First-principles data

| Formula | Case | Theory | Remark | ⁷¹Ga QCC (C_Q) [MHz] |
|---|---|---|---|---|
| InGaZnO₄ (amorphous, low density, 5.24 g/cm³) | Ga atom (bonded to 4 O; 3.48 Å from the defect) at interstitial H (charge -1; as H on metal; nearest metals In at 1.7 Å, Ga at 3.1 Å, Ga at 3.5 Å, Zn at 3.7 Å and Ga at 3.7 Å) | LAK on r2SCAN geometries | such values missed their lab check; a learned potential made the glass; usually not the lowest form at this charge | 15.1 |